First-principles data

OH-terminated amorphous SiO$_{2}$ (4.1 OH nm⁻²), surface O atom (bonded to Si, and to Si of the adsorbate; 0.4 Å below the adsorbate-free surface's top heavy atom) beside the adsorbed product of the step O-SiMe2(NMe2)* + H2O → O-SiMe2(OH)* + HNMe2 (earlier: SiMe2(NMe2)2 binds at O-H and loses NMe2 as HNMe2), coverage 0.69 per nm² by r²SCAN ΔSCF on r²SCAN+rVV10 geometries (remark: its lab check passed, but had no case like this; one small patch, and a learned potential made the glass; the surface is metastable, as it has a lower form; the product may have lower forms) => O 1s XPS peak position on a binding-energy scale zeroed at the adsorbate-free surface's vacuum level and calibrated with one measured line 537.80 eV, O 1s core-level shift with respect to the substrate line -0.40 eV, O 1s initial-state shift vs. the substrate line -0.47 eV, O 1s final-state shift vs. the substrate line 0.07 eV
hydroxyl-covered monoclinic HfO$_{2}$($\bar{1}$11) with OH densities of 2.3 nm⁻² (terminal) and 2.3 nm⁻² (bridging), surface O atom (bonded to H and Hf, and to Hf of the adsorbate; 0.1 Å above the adsorbate-free surface's top heavy atom) beside the adsorbed product of the step O-H* + HfBr4 → O-HfBr3* + HBr, coverage 0.76 per nm² by r²SCAN ΔSCF on r²SCAN+rVV10 geometries (remark: its lab check passed, but had no case like this; the product may have lower forms) => O 1s XPS peak position on a binding-energy scale zeroed at the adsorbate-free surface's vacuum level and calibrated with one measured line 537.15 eV, O 1s core-level shift with respect to the substrate line 1.95 eV, O 1s initial-state shift vs. the substrate line 1.01 eV, O 1s final-state shift vs. the substrate line 0.94 eV
(0001)-oriented α-Al$_{2}$O$_{3}$ with its surface hydroxylated to 15.3 bridging OH per nm², surface O atom (bonded to H and 2 Al, and to Ta of the adsorbate; donating 2 H bonds to O; level with the adsorbate-free surface's top heavy atom; O-Al 1.92 to 2.00 Å, O-adsorbate Ta 2.21 Å) beside the adsorbed product of the step O-H* + TaCl5 → O-TaCl4* + HCl, coverage 0.73 per nm² by HSE06 ΔSCF on r²SCAN+rVV10 geometries (remark: its lab check passed, but had no case like this; the product may have lower forms) => O 1s XPS peak position on a binding-energy scale zeroed at the adsorbate-free surface's vacuum level and calibrated with one measured line 536.28 eV, O 1s core-level shift with respect to the substrate line 2.13 eV